Computed values

Within rev-vdW-DF2, WCp adsorbed on W(110) is found to have a shortest W_ads–W_surf distance of 2.52 angstrom, a length of the longest W-C bond within the adsorbed species of 2.44 angstrom and a longest C-C bond length in the adsorbate of 1.43 angstrom.